DFT results

Ag4Hg3Sn2Se9 (#1)
functional: r2SCAN with spin–orbit coupling
valence spin splitting: 24 meV
valence spin splitting coefficient α: 0.50 eV Å
conduction spin splitting: 0.00 meV
conduction spin splitting coefficient α: 0.25 eV Å

TiW2 (P-3m1)
functional: r2SCAN meta-GGA
formation energy: -0.06 eV per atom